SiO2/Si0.75Ge0.25(001) strained to Si, Si atom (bonded to 2 O at 1.64 to 1.65 Å and 2 Si at 2.36 Å; 5.6 Å from the defect's centre; 0.7 Å into the Si0.75Ge0.25 from the interface) at interstitial H (charge -1; 0.2 Å into the amorphous SiO2 from the interface) in a stack by HSE06 ΔSCF (remark: atoms' shifts narrowly missed their lab check; one small model of the interface; the alloy is an ordered stand-in; the frozen core made Si's shifts 12% too large in test molecules) → Si 2p CLS vs. the mean BE in the defect-free Si0.75Ge0.25 interior 1.69 eV
rearrangement of Ti(NH3)I2* into Ti(NH2)(HI)I* on the N/Ti termination of TiN(100) by r2SCAN+rVV10//rev-vdW-DF2 (remark: this method puts whole depositions too far uphill) → reaction energy E_rxn, non-interacting separate adsorbates 1.29 eV
loss of Cl⁺ from gas-phase W(CF3)Cl5⁺ leaving neutral W(CF3)Cl4 by ωB97M-V//ωB97X-D3(BJ) (remark: not checked against measurements) → energy of dissociation at 0 K 5.65 eV
gaseous Ta(NtBu)(OH)3⁻, doublet, anion of: (tert-butylimido)trihydroxotantalum by ωB97X-D3(BJ) (remark: the ion is at best metastable) → r(Ta-N) 1.811 Å, smallest tantalum–oxygen internuclear separation (central atom to ligand) 1.975 Å, longest center-to-ligand Ta–O distance 2.044 Å, smallest nitrogen–tantalum–oxygen angle 109 °, largest ∠N–Ta–O 123 °, smallest oxygen–tantalum–oxygen angle 80 °
InGaZnO4 (P2/m), Li on Zn's site, with its cations ordered, net spin 1 μB at charge 0 and 0 μB at charge -1 by DD-r2SCAN (remark: such values missed their lab check) → ħΩ (charge 0, 0/-1 configuration coordinate) 26 meV, Franck–Condon shift dFC in charge state -1, from the geometry of charge state 0 1.50 eV, HR factor, q = -1, starting at the q = 0 geometry 45, ħΩ (charge -1, 0/-1 configuration coordinate) 30 meV, spectral width of the emission at T = 0 K (e⁻ capture, initial q = 0) 0.47 eV
gas-phase ion-pair formation e⁻ + MoCp(OMe) → Mo(OMe)⁺ + Cp⁻ + e⁻ by PBE0-D3(BJ)//ωB97X-D3(BJ) (remark: not checked against measurements) → thermochemical onset at 0 K 9.51 eV
gaseous SiH2(AsH3), name: (arsine)dihydridosilicon by B2GP-PLYP-D3(BJ)//ωB97X-D3(BJ) (remark: not checked against measurements) → vertical IP 7.97 eV, adiabatic ionization energy (AIE) including structural rearrangement of the cation 6.99 eV
SiOBr⁺ formation from gas-phase SiOBr2 (e⁻ + SiOBr2 → SiOBr⁺ + Br + 2e⁻) by r2SCAN-D4//ωB97X-D3(BJ) (remark: not checked against measurements) → thermochemical onset at 0 K 12.68 eV
β-MoSi2 (P6222), Se dopant on a Si site, dopant-favourable growth limit, (Δμ_Se, Δμ_Si) = (-0.94, -0.49) eV with respect to the elements by r2SCAN with HSE06 band edges (remark: an unsure finite-size correction; not checked against measurements) → formation energy (charge +2, Fermi level at VBM) 3.22 eV, formation energy (charge +1, Fermi level at VBM) 3.48 eV, formation energy (charge 0, Fermi level at VBM) 3.78 eV, formation energy (charge -4, Fermi level at VBM) 6.39 eV, formation energy with the Fermi level at midgap 3.74 eV
Ni5Al3 (Cmmm), single Ni self-diffusion hop by the vacancy mechanism, Ni(2a) → Ni(4e) jump, distance 2.47 Å, fractional displacement (0.25, 0.25, 0), cell with a < b by RPBE + a wind-force scattering model (remark: the same calculation in r2SCAN missed its lab check; its sign is often wrong in transition metals) → K (= Z*w·ρ, j ∥ jump direction, negative along the electron flow) -213 micro-ohm cm
gas-phase dissociation BCl3(OMe2) → BCl2(OMe2) + Cl by r2SCAN-D4//ωB97X-D3(BJ) (remark: not checked against measurements) → bond strength (BDE, 0 K) 4.74 eV
amorphous indium-zinc oxide (1:3 In:Zn), O atom (bonded to 1 In and 3 Zn; 2.91 Å from the defect) at interstitial H (charge -1; as H on metal; nearest metals Zn at 1.7 Å, Zn at 1.8 Å, Zn at 2.5 Å, Zn at 2.6 Å and Zn at 3.0 Å) by HSE06 on r2SCAN geometries (remark: such values missed their lab check; a learned potential made the glass; usually not the lowest form at this charge; includes a lasting rearrangement of the glass) → ¹⁷O quadrupolar coupling constant C_Q 3.19 MHz